We ran r2SCAN+rVV10 on the reaction Ru(tmm)(CO)3 → Ru(tmm)(CO)2* + CO (Ru(tmm)(CO)3 = tricarbonyl(trimethylenemethane)ruthenium) at a full inhibitor layer of pivalic acid (bound by tBuCOOH + OH* → C5H9O2* + H2O; 2.8 per nm²) on OH-terminated amorphous SiO2 (4.1 OH nm⁻²) (surface cell area 1.45 nm²) (remark: one patch of a glass that a learned potential made; the slab has a lower form) and found that its Ru–O distance of the forming or breaking bond in the activated complex is 2.88 Å and its Ru–C distance of the forming or breaking bond in the activated complex is 3.04 Å.
When the reaction [C2H3O2]* + Ru(tmm)(CO)3 → [C2H3O2]Ru(tmm)(CO)2* + CO (Ru(tmm)(CO)3 = tricarbonyl(trimethylenemethane)ruthenium) at a full inhibitor layer of acetic acid (bound by AcOH → C2H3O2* + H*; 3.2 per nm²), less one molecule per cell, on bare C54-TiSi2(001) (1.57 nm² cell) is calculated with r2SCAN+rVV10 (remark: an unconfirmed saddle; the slab has a lower form), the Ru–O distance of the forming or breaking bond in the activated complex is 2.78 Å and the Ru–C distance of the forming or breaking bond in the activated complex is 3.17 Å.
When the reaction [C2H3O2]* + Ru(tmm)(CO)3 → [C2H3O2]Ru(tmm)(CO)2* + CO (Ru(tmm)(CO)3 = tricarbonyl(trimethylenemethane)ruthenium) at a full inhibitor layer of acetic acid (bound by AcOH → C2H3O2* + ½ H2; 7.4 per nm²), less one molecule per cell, on bare W(110) (1.48 nm² cell) is calculated with r2SCAN+rVV10 (remark: an unconfirmed saddle), the Ru–O distance of the forming or breaking bond in the activated complex is 2.71 Å and the Ru–C distance of the forming or breaking bond in the activated complex is 2.63 Å.
When the reaction Ru(tmm)(CO)3 → Ru(tmm)(CO)2* + CO (Ru(tmm)(CO)3 = tricarbonyl(trimethylenemethane)ruthenium) at a full inhibitor layer of butylphosphonic acid (bound by BuPO3H2 + OH* → PC4H10O3* + H2O; 3.4 per nm²) on OH-terminated amorphous TiO2 (4.1 OH nm⁻²) (surface cell area 1.46 nm²) is calculated with r2SCAN+rVV10 (remark: one patch of a glass that a learned potential made), the Ru–O distance of the forming or breaking bond in the activated complex is 2.75 Å and the Ru–C distance of the forming or breaking bond in the activated complex is 2.76 Å.
When the reaction [C2H3O2]* + Ru(tmm)(CO)3 → [C2H3O2]Ru(tmm)(CO)2* + CO (Ru(tmm)(CO)3 = tricarbonyl(trimethylenemethane)ruthenium) at a full inhibitor layer of acetic acid (bound by AcOH + NH2* → C2H3O2* + NH3; 4.3 per nm²) on amorphous Si3N4, surface groups: 4.3 NH2/nm² + 4.3 NH/nm² (surface cell area 1.16 nm²) is calculated with r2SCAN+rVV10 (remark: an unconfirmed saddle; one patch of a glass that a learned potential made; the slab has a lower form), the Ru–O distance of the forming or breaking bond in the activated complex is 2.65 Å and the Ru–C distance of the forming or breaking bond in the activated complex is 2.72 Å.
When the reaction Ru(tmm)(CO)3 → Ru(tmm)(CO)2* + CO (Ru(tmm)(CO)3 = tricarbonyl(trimethylenemethane)ruthenium) at a full inhibitor layer of bis(dimethylamino)dimethylsilane (bound by SiMe2(NMe2)2 + H* → SiC4H12N* + C2H7N; 1.9 per nm²), less one molecule per cell, on model Ru native oxide: disordered RuO2 overlayer on Ru(0001), 3.8 OH per nm² (surface cell area 1.57 nm²) is calculated with r2SCAN+rVV10 (remark: an unconfirmed saddle; one patch of a glass that a learned potential made), the Ru–O distance of the forming or breaking bond in the activated complex is 2.51 Å and the Ru–C distance of the forming or breaking bond in the activated complex is 2.45 Å.
We ran r2SCAN+rVV10 on the reaction Ru(tmm)(CO)3 → Ru(tmm)(CO)2* + CO (Ru(tmm)(CO)3 = tricarbonyl(trimethylenemethane)ruthenium) at a full inhibitor layer of 3-hexyne (bound by hexyne + H* → C6H11*; 2.7 per nm²), less one molecule per cell, on amorphous MoO3 with 4.1 × 10¹⁴ OH/cm² (model of Mo native oxide) (surface cell area 1.46 nm²) (remark: an unconfirmed saddle; one patch of a glass that a learned potential made) and found that its Ru–O distance of the forming or breaking bond in the activated complex is 2.80 Å and its Ru–C distance of the forming or breaking bond in the activated complex is 2.88 Å.
When the reaction [C2F3O2]* + Ru(tmm)(CO)3 → [C2F3O2]Ru(tmm)(CO)2* + CO (Ru(tmm)(CO)3 = tricarbonyl(trimethylenemethane)ruthenium) at a full inhibitor layer of CF3COOH (bound by CF3COOH → C2O2F3* + ½ H2; 6.1 per nm²) on bare Cu(111) slab (surface cell area 1.48 nm²) is calculated with r2SCAN+rVV10 (remark: a spectator ligand has slipped on or left its metal), the Ru–O distance of the forming or breaking bond in the activated complex is 2.22 Å and the Ru–C distance of the forming or breaking bond in the activated complex is 3.26 Å.
When the reaction RuO4 → RuO3* + O* at a full inhibitor layer of butyl(dimethylamino)dimethylsilane (bound by SiMe2(nBu)(NMe2) → SiC8H20N* + ½ H2; 1.9 per nm²) on bare Ru(0001) slab (surface cell area 1.57 nm²) is calculated with r2SCAN+rVV10 (remark: an unconfirmed saddle; the inhibitors move aside, over an unknown barrier), the shorter of the two Ru-O distances involved in the reaction at the transition state is 2.01 Å and the TS Ru···O distance, longer reacting contact is 2.30 Å.
We ran r2SCAN+rVV10 on the reaction [C2H3O2]* + Ru(tmm)(CO)3 → [C2H3O2]Ru(tmm)(CO)2* + CO (Ru(tmm)(CO)3 = tricarbonyl(trimethylenemethane)ruthenium) at a full inhibitor layer of acetic acid (bound by AcOH + OH* → C2H3O2* + H2O; 6.7 per nm²) on OH-terminated amorphous HfO2 (6.7 OH nm⁻²) (surface cell area 1.19 nm²) (remark: an unconfirmed saddle; one patch of a glass that a learned potential made) and found that its Ru–O distance of the forming or breaking bond in the activated complex is 2.63 Å and its Ru–C distance of the forming or breaking bond in the activated complex is 2.62 Å.